DFT results

We ran r²SCAN+rVV10 on the reaction O-Ni(C5H5)* + NH3 → O-Ni(NH2)* + CpH (co-reactant's ligand exchange; following O-H* + NiCp2 → O-Ni(C5H5)* + CpH; the grafted Ni is bonded to one O of the surface) on α-cristobalite SiO2(101) surface with a single-silanol density of 4.9 nm⁻² (1.63 nm² slab cell) and found that its product-state bond length of the newly formed Ni–N bond is 1.77 angstrom.